stannous tungstate (Pnna) by DFT (r2SCAN) => electron self-trapping energy 0.17 eV, electron polaron level depth (E_CBM − ε_pol) 0.80 eV
Mg₂ScO₂(BO₃) (Pbam) by DFT (r2SCAN) => formation enthalpy -3.16 eV per atom
Sr₂PdO₃ (Immm) by DFT (r2SCAN) => ρ_calc 6.05 g/cm^3, energy above the lowest-energy combination of other phases -39 meV per atom, cohesion energy 4.98 eV per atom [lab value: density = 6.06 g/cm³ (X-ray density, X-ray powder diffraction)]
orthorhombic ZnSiN2 (Pna21) by DFT (r2SCAN) => volume per atom 10.3 Å3/atom
KSrSiTe3 (Cmce), (010) surface by DFT (r2SCAN) => surface energy 0.12 J m-2
BiCuBr₄ (P4₁22) by DFT (r2SCAN) => computed bandgap energy 1.60 eV
AsS₃ (R-3c) by r²SCAN+rVV10, without spin-orbit coupling, averaged at 300 K, over all directions => average hole effective mass 1.21 m₀
HfSnSeS₂ (Pnma) by a learned potential, on slabs that it relaxed and DFT didn't => area-weighted surface energy of the Wulff shape (MLIP-relaxed slabs, no DFT relaxation) 0.33 J m-2, area fraction of the dominant facet family in the Wulff shape (MLIP-relaxed slabs, no DFT relaxation) 41 %, equilibrium crystal shape (ECS) flatness (slabs relaxed by ML potential, not DFT) 1.26, Wulff shape elongation (MLIP-relaxed slabs, no DFT relaxation) 2.43, equilibrium morphology sphericity (slabs optimised by ML potential, not by DFT) 0.81
MoFe₆Sb₄ (I4mm) by DFT (r2SCAN) => mean surface energy of the equilibrium morphology 0.30 J m-2, surface area fraction of the dominant form on the equilibrium crystal shape 88 %, equilibrium morphology flatness 1, elongation ratio of the Wulff shape 4.07, particle sphericity from the Wulff construction 0.69, ΔEf (5 nm particle) 0.280 eV per atom
Nb2Mo7RuB10 (P1) by DFT (r2SCAN) => volume per atom 10.4 Å3/atom
CsRb₃Cd₄Cl₁₂(010) (Pm) by r²SCAN+rVV10 => surface energy 0.33 J m-2
LaBiO₃ (R-3m) by DFT (r2SCAN) => volume per atom 18.5 Å3/atom